Simulation summary

compound  space group  case  method  result
InRu2Ta(110)  P4/mmm, tetragonal  slab thickness = 4.5 Å  DFT-r2SCAN  computed band-gap energy 0.00 eV
RuV3(110)  Fm-3m, cubic  slab thickness = 10.4 Å  DFT-r2SCAN  specific surface energy 3.03 J/m^2